First-principles data

- Ba3La2Y2O9 (R3): AM05 (remark: doubtful: it includes the strain energy of another functional's geometry) ΔH_mix relative to Ba3Y4O9 (R3) and Ba3La4O9 (R3) -7.469 meV per atom